First-principles data

Compound & Space group & System & Theory & Remark & ΔE_f [eV] \\
\hline
rhombohedral Zr₃N₂ & R3̄c, No. 167 & neutral interstitial B atom, supercell of 30 atoms, under nitrogen-rich conditions & PET-MAD-S 1.6 (machine-learned potential) & - & -0.27 \\
HfNb3C2N2 & Cm & neutral C-on-N antisite (next to 2 Hf and 4 Nb), 32-atom cell, from the pure elements & mBEEF & doubtful: it includes the strain energy of another functional's geometry & 1.51 \\
triclinic HfTi₂O₆ & P1, No. 1 & neutral interstitial Li atom, 36-atom simulation cell, with respect to the elemental phases & DFT (LDA) & doubtful: it includes the strain energy of another functional's geometry & -2.21 \\
alpha-cristobalite GeO2 & P41212 & neutral Ge vacancy, 24-atom cell, O-rich & DFT-HSE06 & - & 7.87 \\
Mg2RuCoSb2 & C2/c & neutral Mg-on-Co antisite, 24-atom cell, from the pure elements & PET-OMat-S (machine-learned potential) & - & 0.58 \\
monoclinic VB₂F₈ & C2/m, No. 12 & neutral B self-interstitial, 33-atom simulation cell, with respect to the elemental phases & r2SCAN+rVV10 & doubtful: it includes the strain energy of another functional's geometry & 3.33 \\
Ni5InTe & P4/mmm & neutral Ni-on-Te antisite, 28-atom cell, from the pure elements & TM & doubtful: it includes the strain energy of another functional's geometry & 2.39 \\
W3VS5Se3 & Pm & neutral W vacancy (site 3 of 3), 24-atom cell, from the pure elements & rev-vdW-DF2 & doubtful: it includes the strain energy of another functional's geometry & 5.15 \\
TaNb7 & I4/mmm & neutral Ta vacancy, 32-atom cell, Ta-rich & DFT-PBEsol & - & 2.95 \\
rhombohedral V₁₁W₂ & R3̄m, No. 166 & neutral W-site vacancy, supercell of 52 atoms, under tungsten-rich conditions & PET-OMAD-S (machine-learned potential) & - & 4.57 \\
tetragonal La₂Y₄Sn₃O₂ & I4/mmm, No. 139 & neutral Y-on-Sn antisite (9-fold site), 33-atom simulation cell, with respect to the elemental phases & WC & doubtful: it includes the strain energy of another functional's geometry & 3.57 \\
orthorhombic Na₂FeSe₂ & Ibam, No. 72 & neutral Fe self-interstitial, 30-atom simulation cell, with respect to the elemental phases & vdW-DF2 & not the ground state; doubtful: it includes the strain energy of another functional's geometry & 2.37 \\
tetragonal LiZr₃ & I4/mmm, No. 139 & neutral Li-on-Zr antisite (site 2 of 2), supercell of 32 atoms, under zirconium-rich conditions & DFT-r2SCAN & - & -0.06 \\
trigonal NbW₃S₅Te₃ & P3m1, No. 156 & neutral W-on-Te antisite (site 1 of 3), 36-atom simulation cell, with respect to the elemental phases & r2SCAN+rVV10 & - & 4.21 \\
trigonal ZrTi₂SnS₈ & P3m1, No. 156 & neutral Ti-site vacancy (site 2 of 2), 36-atom simulation cell, with respect to the elemental phases & rVV10 & - & 4.74 \\
monoclinic MgCd₂Zn₄O₇ & Cm, No. 8 & neutral Cd-site vacancy (site 2 of 2), 42-atom simulation cell, with respect to the elemental phases & DFT-r2SCAN & - & 3.81 \\
tetragonal YBiO₂I₂ & P4mm, No. 99 & neutral I-on-Bi antisite, 24-atom simulation cell, with respect to the elemental phases & rVV10 & - & 3.51 \\
SnSi6 & C2/m & neutral H interstitial, 42-atom cell, Si-rich & DFT-HSE06 & doubtful: it includes the strain energy of another functional's geometry & 1.75 \\
hexagonal Ti₄InSnC₂ & P6̄m2, No. 187 & neutral Sn-site vacancy, 32-atom simulation cell, with respect to the elemental phases & DFT-r2SCAN & - & 1.76 \\
trigonal KNaTeBr₆ & P312, No. 149 & neutral interstitial Li atom, 27-atom simulation cell, with respect to the elemental phases & PET-OMat-S (machine-learned potential) & - & -1.84 \\
trigonal Ca₉Sn₃O₂ & P3̄m1, No. 164 & neutral O-site vacancy, 28-atom simulation cell, with respect to the elemental phases & SevenNet-0+D3(BJ) (machine-learned potential) & - & 6.93 \\
tetragonal Au₂In₃Sn & P4̄m2, No. 115 & neutral In-on-Au antisite, 24-atom simulation cell, with respect to the elemental phases & OFR2 & doubtful: it includes the strain energy of another functional's geometry & 0.99 \\
cubic NaInGe & F4̄3m, No. 216 & neutral In-site vacancy, 24-atom simulation cell, with respect to the elemental phases & DFT (LDA) & - & 2.17 \\
tetragonal NbW₂Mo₅ & I4/mmm, No. 139 & neutral Nb-on-W antisite, 32-atom simulation cell, with respect to the elemental phases & DFT-HSE06 & doubtful: it includes the strain energy of another functional's geometry & -0.38 \\
Sr2ScZrO6 & P21/c & neutral Zr vacancy, 40-atom cell, from the pure elements & AM05 & doubtful: it includes the strain energy of another functional's geometry & 16.97 \\
orthorhombic dicalcium plumbide & Pnma, No. 62 & neutral interstitial Cu atom, supercell of 24 atoms, under lead-rich conditions & DFT-r2SCAN & doubtful: it includes the strain energy of another functional's geometry & 1.46 \\
monoclinic MgCd₂SeTe₂ & Cm, No. 8 & neutral Te-site vacancy (site 2 of 4), 36-atom simulation cell, with respect to the elemental phases & PET-MAD-S 1.6 (machine-learned potential) & - & 3.05 \\
hexagonal Ti₃ZnN₂ & P6₃/mmc, No. 194 & neutral N-site vacancy, 48-atom simulation cell, with respect to the elemental phases & DFT-r2SCAN & - & 4.16 \\
GaAlBAs3 & Imm2 & neutral As vacancy (next to 2 Al and 2 Ga), 54-atom cell, from the pure elements & DFT-PBEsol & doubtful & 1.83 \\
rhombohedral Ga₆Al₂P₅Sb₃ & R3m, No. 160 & neutral Ga-on-Al antisite (site 2 of 2), 48-atom simulation cell, with respect to the elemental phases & DFT-HSE06 & doubtful: it includes the strain energy of another functional's geometry & 0.13 \\
Ti4Mo3Al9 & P4/mmm & neutral Ti vacancy (site 2 of 3), 32-atom cell, from the pure elements & MS-PBEl & doubtful: it includes the strain energy of another functional's geometry & 1.78 \\
monoclinic barium carbonate & - & neutral O-site vacancy (site 1 of 2), 40-atom simulation cell, with respect to the elemental phases & MACE-MPA-0 (machine-learned potential) & - & 5.08 \\